* solution-phase oxidation of the Si-Si linkage of SiF3-SiF3 (a molecular cluster representing silicon) by H2O2 in water, 3 further explicit waters, etchant at 1 mol/L, an alternative to the lowest path found, multistep oxidation: PBE0-D3(BJ)/SMD//B3LYP-D4 (remark: this method missed its lab check) Δ‡G at 25 °C (greatest increase from the reactants or any preceding local minimum) 14.8 kJ mol⁻¹
* the aqueous cleavage of the Si-N bond of SiF3-NHSi(NH2)3 (a cluster model of silicon nitride) by water (helped by H3PO4), 3 further explicit waters, etchant at 1 mol/L, associative path: ωB97M-V/C-PCM//B3LYP-D4 (remark: this method missed its lab check; ωB97M-V's Si-N barriers are far below those from measured etch rates) Δ‡G at 25 °C (greatest increase from the reactants or any preceding local minimum) 28.0 kJ mol⁻¹, log10 k (Eyring, per bond, k in s⁻¹, 25 °C, 1 M etchant) 7.9
* aqueous Ti–N bond cleavage by H2O2 (O–O bond intact) in the Ti(OH)3-NHTi(OH)3 cluster model of an oxidized titanium nitride surface, 3 further explicit waters, etchant at 1 mol/L, a path on which the metal first binds the new group: LC-ωPBE-D3(BJ)/SMD//B3LYP-D4 (remark: this method missed its lab check; the metal has fewer neighbors than in many solids, so may react far more easily than its film; the metal may hold too few waters; ωB97M-V's barriers on metals are below measured ones; forms with a further bridge, which can be much lower, were left out) Δ‡G at 25 °C (greatest increase from the reactants or any preceding local minimum) 35.6 kJ mol⁻¹, log10 k (Eyring, per bond, k in s⁻¹, 25 °C, 1 M etchant) 6.6
* aqueous-phase Zr–O bond scission by HF + H3O⁺ in the ZrO2 model cluster ZrF3-OZr(OH)3, 3 further explicit waters, etchant at 1 mol/L, its parts already together, a path on which the metal first binds the new group: ωB97M-V/C-PCM//B3LYP-D4 (remark: this method missed its lab check; the metal has fewer neighbors than in many solids, so may react far more easily than its film; the metal may hold too few waters; ωB97M-V's barriers on metals are below measured ones; forms with a further bridge, which can be much lower, were left out) Δ‡G at 25 °C (greatest increase from the reactants or any preceding local minimum) 33.0 kJ mol⁻¹, log10 of the Eyring rate constant per bond (s⁻¹) at 25 °C and 1 M preassociated etchant 7.0
* aqueous Cd-S scission with OH⁻ as the etching species (Cd(OH)(H2O)2-SH cluster for CdS), 3 further explicit waters, etchant at 1 mol/L, hydrolysis: LC-ωPBE-D3(BJ)/SMD//B3LYP-D4 (remark: this method missed its lab check; the metal has fewer neighbors than in many solids, so may react far more easily than its film; the metal may hold too few waters; ωB97M-V's barriers on metals are below measured ones) Δ‡G at 25 °C (greatest increase from the reactants or any preceding local minimum) 59.7 kJ mol⁻¹, log10 k (Eyring, per bond, k in s⁻¹, 25 °C, 1 M etchant) 2.3
* In–P bond scission in In(OH)2(H2O)-PH2, a molecular model of InP, via acidic hydrolysis with H3O⁺ in water, 4 further explicit waters, etchant at 1 mol/L, hydrolysis: PBE0-D3(BJ)/SMD//B3LYP-D4 (remark: this method missed its lab check; the metal has fewer neighbors than in many solids, so may react far more easily than its film; the metal may hold too few waters; ωB97M-V's barriers on metals are below measured ones) Δ‡G at 25 °C (greatest increase from the reactants or any preceding local minimum) 83.3 kJ mol⁻¹, log10 k (Eyring, per bond, k in s⁻¹, 25 °C, 1 M etchant) -1.8
* the aqueous cleavage of the Si-Si bond of Si(OH)3-Si(SiH3)(GeH3)2 (a cluster model of SiGe) by water, 3 further explicit waters, in pure water, associative path: ωB97M-V/C-PCM//B3LYP-D4 (remark: this method missed its lab check) Δ‡G at 25 °C (greatest increase from the reactants or any preceding local minimum) 86.4 kJ mol⁻¹, lg(k/s⁻¹) per bond from Eyring theory in pure H2O at 25 °C -2.3
* wet-etch step in which HCl in water breaks the In-N bond of the InN cluster model InCl2(H2O)-NHIn(OH)2(H2O), 3 further explicit waters, etchant at 1 mol/L, its parts already together, a path on which the metal first binds the new group: PBE0-D3(BJ)/SMD//B3LYP-D4 (remark: this method missed its lab check; the metal has fewer neighbors than in many solids, so may react far more easily than its film; the metal may hold too few waters; ωB97M-V's barriers on metals are below measured ones; forms with a further bridge, which can be much lower, were left out) Δ‡G at 25 °C (greatest increase from the reactants or any preceding local minimum) 60.6 kJ mol⁻¹, log10 of the Eyring rate constant per bond (s⁻¹) at 25 °C and 1 M preassociated etchant 2.2